DFT results

According to PET-OMAD-S+D3(BJ) (machine-learned potential), NaTe [C2/m] has a volume per atom of 27 Å³ per atom.
At the DFT (r2SCAN) level, orthorhombic Ti-Mo-Al compound TiMo2Al [No. 40] shows a volume per atom of 15 Å³ per atom.
According to BEEF-vdW, orthorhombic calcium indium germanide Ca3In2Ge [No. 65] has a volume per atom of 28 Å³ per atom.
According to DFT (r2SCAN), tetragonal Cu2MgGeSe4 [No. 121] has a volume per atom of 23 Å³ per atom.